Computed values

| formula | space group | method | total magnetic moment per atom [μB per atom] |
|---|---|---|---|
| cubic Fe$_{5}$Rh$_{3}$ | Im$\bar{3}$m, cubic | DFT-PBEsol | 2.23 |